First-principles data

| compound | symmetry | system | functional | elastic modulus E in the small-strain limit [GPa] |
|---|---|---|---|---|
| NbAl3 | I4/mmm | D0₂₂, compression along [100] with every stress except the axial one relaxed | r²SCAN | 225 |